DFT results

crystal	symmetry	case	method	remark	result
(H₃O)₂ZrF₆	C2/c, monoclinic	(010) slab, terminated by 2 H over 2 F	r2SCAN+rVV10	-	half the trace of the surface stress tensor (tensile positive) 0.5 N/m
CaFe2O4-type magnesium aluminate	-	native Al interstitial (Alᵢ)	r2SCAN with HSE06 band edges	further charges may be stable	ZPL (h⁺ capture at q = +2) 4.75 eV; Franck–Condon shift for hole capture at charge +2 1.95 eV; mean energy of the phonons coupled to hole capture by a centre of charge +2 71 meV; lower-bound Huang-Rhys factor for capture of a hole by the defect with charge +2 27.6; ΔEb (classical, nonradiative hole capture, q = +2) 1.01 eV; photoluminescence peak energy for radiative recombination of a valence-band hole with the defect in charge state +2 2.80 eV
MoₓNb₁₋ₓSi₂ (x = 0.476)	P6₂22, hexagonal	random alloy	r²SCAN	-	mixing enthalpy ΔH_mix 9.5 meV/atom; solid-solution interaction parameter W 0.114 eV per shared site; net magnetic spin moment μ_spin 0.00 μB/atom; crystallographic density Dx 5.98 g/cm^3; deviation from Vegard's law, (V − V_Vegard)/V_Vegard -0.1 %
Co₂₁Ga₀.₅Hf₁.₅B₆	Fm3̄m, cubic	random alloy	r²SCAN	-	volume per atom 10.0 Å³ per atom
SrRhF₆ (strontium rhodium fluoride)	P1̄, triclinic	(101̄) slab, terminated by F over F, F and SrRh	r²SCAN	-	local magnetic moment of the topmost Rh atoms 0.58 μ_B
MgHg3Se4	I-42m	(001) surface, ending in half a plane of Hg over 2 Se, from the bulk band edges	HSE06	-	IP 5.89 eV
hexagonal lanthanum oxide	-	Siᵢ migration, neutral charge state	CCSD(T) embedded in RPA+	r2SCAN's value in the smaller cell, where this and the later corrections are taken, differs from the larger cell's by 0.21 eV; this method missed its lab check	E_mig (within the (0 0 1) plane) 1.09 eV
Sc₇Ga₂Te₂ (scandium gallium telluride)	Imm2, orthorhombic	neutral Sc vacancy (V_{Sc}), site 4d at 0 0.13 0.4, Sc-rich	r²SCAN	-	E_f 1.58 eV